Within HISS, the Zn_Si substitutional defect near the amorphous SiO2–amorphous InGaZnO4 interface, model 2 (5.7 Å deep in the a-SiO2 layer measured from interface 2, bonded to 4 O) (remark: one site in one model; the same calculation in HSE06 missed its lab check) is found to have a transition level above valence band of amorphous InGaZnO4 (-1/-2) of 2.39 eV.
The (B_Mg + F_O) complex in MgO (charge +2, Cs symmetry, local vibrational mode: the 4th highest of 4) was studied in r2SCAN (remark: its lab check passed, but had no case like this), where its isotope shift of the harmonic wavenumber (¹⁰B in place of ¹¹B at the defect's B) equals 21.7 cm-1.
Within HSE06 on r2SCAN+rVV10 geometries, Bi/Sc co-doped SrTiO3 perovskite (4 Bi replacing Sr and 4 Sc replacing Ti per 8 f.u.) (one quasi-random supercell, relaxed to zero stress, SG Cc) (remark: not checked against measurements) is found to have a calculated band gap of 4.28 eV.
Within RPBE-D3//r2SCAN+rVV10, MoCl5 adsorbed on an α-cristobalite SiO2(101) slab carrying 4.9 F per nm² (molecular adsorption, coverage 0.61 nm⁻²) (remark: not checked against measurements) is found to have an adsorption energy (negative if bound) of -0.39 eV.
An O atom (bonded to 1 In and 3 Zn; 3.49 Å from the defect) at interstitial H (charge -1; as H on metal; nearest metals Zn at 1.6 Å, Zn at 1.7 Å, In at 3.0 Å, Zn at 3.0 Å and In at 3.1 Å) in amorphous In-Zn mixed oxide with a molar In-to-Zn ratio of 1:3 was studied in LAK on r2SCAN geometries (remark: such values missed their lab check; a learned potential made the glass; the structure isn't a minimum in HSE06; usually not the lowest form at this charge), where its quadrupole coupling C_Q of ¹⁷O equals 2.89 MHz.
Within r2SCAN on HSE06 geometries, the (S_N + Va_N) complex in AlN (charge -1, spin 1/2, about C1 symmetry, nucleus: S with 4 Al at 2.21 to 2.33 Å, part of the defect, 3.46 Å from the atom with the most spin) (remark: the sign means little, as η is near 1) is found to have a quadrupole coupling eQVzz/h of ³³S of -3.20 MHz.
Within r2SCAN molecular dynamics, the recoil ejection of AlCl from the surface of chlorinated α-Al2O3(0001), with 5.1 terminal Cl and 5.1 bridging OH per nm² (kick along the outward normal to the group fragment of 1 Al and 1 Cl as a whole, which has 3 Al-O bonds to the surface and whose Al lies 2.09 Å below the highest atom, 1.37 nm² cell at 0 K, one trajectory after a recoil of 20.64 eV) is found to have a force pulling the fragment of 1 Al and 1 Cl back (at 6.78 fs) of 6.40 eV/Å, a force pulling the fragment of 1 Al and 1 Cl back (at 13.74 fs) of 7.80 eV/Å, a force pulling the fragment of 1 Al and 1 Cl back (at 21.14 fs) of 7.39 eV/Å, a force pulling the fragment of 1 Al and 1 Cl back (at 30.76 fs) of 4.48 eV/Å, a force pulling the fragment of 1 Al and 1 Cl back (at 41.26 fs) of 2.21 eV/Å and a force pulling the fragment of 1 Al and 1 Cl back (at 53.26 fs) of 1.02 eV/Å.
Cr_C in 3C-SiC [#216] (q = +2, 2 unpaired spins, Cr relaxed into an interstitial-vacancy-like geometry) was studied in HSE06 (remark: from a small supercell, whose images affect the defect strongly; the force constants are rough), where its on-site force constant of Cr (softest direction) equals 14.4 eV/Å², its on-site force constant of Cr (intermediate direction) equals 27.1 eV/Å² and its on-site force constant of Cr (stiffest direction) equals 29.7 eV/Å².
Within PBEsol, ZrO2 (polar orthorhombic Pca2₁) doped with Ho on 18.8% of the cation sublattice and charge-balanced by vacancies on 4.69% of O sites (0 GPa, Zr26Ho6O61 quasirandom supercell, single configuration, single domain, 1-axis on the long axis, 3-axis on the polarization vector as defined from cubic fluorite) (remark: not checked against measurements; the polar phase is strongly distorted; a more distorted form of the stress-free polar phase is lower) is found to have a piezoelectric constant d33 of -0.7 pm/V, a piezoelectric constant d31 of 5.0 pm/V, a piezoelectric constant d32 of -1.6 pm/V, a piezoelectric constant d15 of 5.6 pm/V, a piezoelectric constant d24 of 15.3 pm/V and a piezoelectric constant d33,f of a clamped film (along c) of -0.03 pm/V.
Within LAK on r2SCAN geometries, an O atom (bonded to 1 Ga and 3 Zn; 2.87 Å from the defect) at interstitial H (charge +1; as a hydroxyl; nearest metals Zn at 2.5 Å, Zn at 2.5 Å, Zn at 2.5 Å, Zn at 2.8 Å and Zn at 2.8 Å) in amorphous Ga-Zn oxide (Ga:Zn = 1:2) (remark: such values missed their lab check; a learned potential made the glass) is found to have a quadrupole coupling C_Q of ¹⁷O of 2.32 MHz.
The (O_P + Te_P) complex in GaP (charge +1, spin 1/2, about C1 symmetry, nucleus: P with 4 Ga at 2.32 to 2.37 Å, 2.37 Å from the atom with the most spin) was studied in PBEsol on HSE06 geometries (remark: this charge is never the stable one; the isotropic part lacks core polarization; in a test radical the isotropic part was over 25% off the all-electron value), where its isotropic ³¹P hyperfine coupling a equals 51.6 MHz and its axial ³¹P hyperfine coupling b (A∥ = a + 2b) equals 13.5 MHz.
The (W_Hf + H_i) complex in ordered Hf0.5Zr0.5O2 [#7] (polar orthorhombic phase, Hf and Zr in alternate (001) planes, charge -1, spin 1, about C1 symmetry, nucleus: O with 2 Zr at 2.01 to 2.14 Å, 1 W at 2.05 Å and 1 H at 2.30 Å, 2.05 Å from the atom with the most spin) was studied in HSE06 (remark: the sign means little, as η is near 1), where its quadrupole coupling eQVzz/h of ¹⁷O equals 2.45 MHz and its field-gradient asymmetry η equals 0.90.
a regular As-As bond with added F near the interface of Al2O3 on As-terminated GaAs(001) (1.0 Å into the GaAs from interface 1, the upper As-terminated (001) face of GaAs against Al2O3) was studied in HISS (remark: one site in one model; shallow levels aren't counted; the passivant doesn't stay bonded at the defect; the defect moves or rebonds away from this site; includes a wider rearrangement of the stack), where its stable charge across the gap of GaAs equals -1 e.
An O atom (bonded to 2 In and 1 Ga; 3.15 Å from the defect) at an O vacancy holding one H (charge +1; as H on metal; the missing O was bonded to 1 In and 3 Zn; nearest metals Zn at 1.8 Å, Zn at 1.8 Å, Zn at 2.0 Å, In at 2.4 Å and Ga at 3.6 Å) in amorphous indium gallium zinc oxide with an atomic ratio of In:Ga:Zn = 1:1:4 was studied in HSE06 on r2SCAN geometries (remark: such values missed their lab check; a learned potential made the glass), where its quadrupole coupling C_Q of ¹⁷O equals 4.38 MHz.
Si on Ga's site next to interstitial F in InGaZnO4 [P2/m] (with its cations ordered, net spin 1 μB at charge +1 and 0 μB at charge 0, in a metastable form at charge 0) was studied in r2SCAN (remark: the same atoms are lower as another defect; one vibration describes it poorly; one charge would lose its carrier to a band; such values missed their lab check), where its effective phonon energy (charge +1, along the +1/0 configuration coordinate) equals 16 meV, its Huang Rhys factor (charge 0, from the geometry of charge +1) equals 38, its effective phonon energy (charge 0, along the +1/0 configuration coordinate) equals 33 meV and its emission width at 0 K (electron capture at charge +1) equals 0.35 eV.
B in place of Si at the coincidence heterointerface of tetragonal MoSi2(110) and N-terminated 2H (wurtzite) AlN(000-1) (solute coverage 1 atom per 0.71 nm², 4:9 coincidence cell, 0.1° rotation, AlN strained -2.8% and -3.1%) was studied in PBEsol (remark: not checked against measurements; an idealized interface, with no sites tried inside the AlN), where its segregation energy from a substitutional site in bulk MoSi2 (negative if bound) (most stable site) equals -0.55 eV.
Within HISS, In substituting for Al near the a-Al2O3/a-InGa3Zn2O8 interface (0.0 Å into the amorphous InGa3Zn2O8 from interface 2, at a site bonded to 4 O, Fermi level at the VBM of amorphous InGa3Zn2O8, against tetragonal In and fcc Al) (remark: one site in one model; a hybrid's energy for a metal is a doubtful reference; not checked against measurements) is found to have a formation energy (charge +1) of 2.96 eV and a formation energy (charge 0) of 4.41 eV.
Within optB88-vdW//rev-vdW-DF2, surface-bound HCN on aluminum-terminated Ni2Al3(10-11) (remark: the same calculation in rev-vdW-DF2 missed its lab check) is found to have an adsorption energy (negative if bound) of -2.54 eV and a formation energy (against CH4(g), NH3(g) and H2(g)) of 0.56 eV.
Within r2SCAN, Ni at the coincidence interface of Rh(111) with TiN(001) (one solute atom per 1.00 nm², matched at 16:11 surface cells, rotated by 4.3°, TiN strained by 2.4% and -0.8%) (remark: not checked against measurements; an idealized interface, with no sites tried inside the TiN; the host has moments that may be an artifact) is found to have a free-surface segregation energy from a substitutional site in bulk Rh (negative if bound) (solute on the Rh fracture surface) of -0.19 eV.
Within HSE06, a complex of one nitrogen vacancy and 2 fluorine atoms near the interface of Al2O3 on Al0.25Ga0.75N(0001) (d = 1.5 Å into Al0.25Ga0.75N, interface 1: Ga-polar Al0.25Ga0.75N(0001)/Al2O3) (remark: one site in one model; shallow levels aren't counted; includes a wider rearrangement of the stack) is found to have a stable charge with the Fermi level at the VBM of Al0.25Ga0.75N of 1 e and a stable charge with the Fermi level at the CBM of Al0.25Ga0.75N of -1 e.
Within harmonic transition-state theory on rev-vdW-DF2, the reaction CH3CCH* → CH3CC* + H* on Al-terminated NiAl(100) (remark: this method missed its lab check on barriers) is found to have a log10 of the forward rate constant in s⁻¹ (200 °C) of 1.0, a log10 of the forward rate constant in s⁻¹ (300 °C) of 3.2, a log10 of the forward rate constant in s⁻¹ (400 °C) of 4.7, a log10 of the backward rate constant in s⁻¹ (300 °C, per site at unit coverages) of 5.3 and a log10 of the reaction probability per collision from the gas (300 °C) of 0.0.
Within r2SCAN, bismuth replacing aluminum in YAl3N4 [Cm, no. 8] (ordered-alloy cell, site 2a, N coordination number 4, mean interatomic distance to these N atoms 1.96 Å) is found to have a Bader charge of the Bi atom (defect charge +2) of 1.78 e, a Bader charge of the Bi atom (defect charge +1) of 1.49 e, a Bader charge of the Bi atom (defect charge 0) of 1.31 e, a Bader charge of the Bi atom (defect charge -1) of 0.77 e and a Bader charge of the Bi atom (defect charge -2) of 0.34 e.
Within r2SCAN, a Ga atom (bonded to 4 O; 2.53 Å from the defect) at interstitial H (charge -1; as H on metal; nearest metals Ga at 1.5 Å, Zn at 2.1 Å, Ga at 2.5 Å, Ga at 2.8 Å and Ga at 2.9 Å) in amorphous Ga-Zn mixed oxide with a molar Ga-to-Zn ratio of 5:1 (remark: such values missed their lab check; a learned potential made the glass; usually not the lowest form at this charge) is found to have a quadrupole coupling C_Q of ⁷¹Ga of 12.7 MHz and a field-gradient asymmetry η of 0.22.
Within LAK on r2SCAN geometries, MgZnO2 in space group Pmc2₁ with 3.12% Sb substitution on the Mg sublattice, 6.6×10²⁰ cm⁻³ (ordered alloy, periodic dopants in charge state q = 0, undoped lattice parameters from r2SCAN, w/o SOC) (remark: the same calculation in HSE06 missed its lab check) is found to have a calculated change in the band gap (undoped host with as many electrons in jellium) of -0.004 eV, a rise of the absorption edge (undoped host with as many electrons in jellium) of 0.742 eV, an optical effective mass (undoped host with as many electrons in jellium) of 0.440 m_e and a unscreened plasma energy (undoped host with as many electrons in jellium) of 1.44 eV.